Computed values

1. Ba4AgGa5Se12 [P-4]: HSE06 V/N 28.6 Å^3/atom
2. Hf₂₈Sc₇PN₃₅ [R3, rhombohedral], no spin: r2SCAN V/N 11.7 Å^3/atom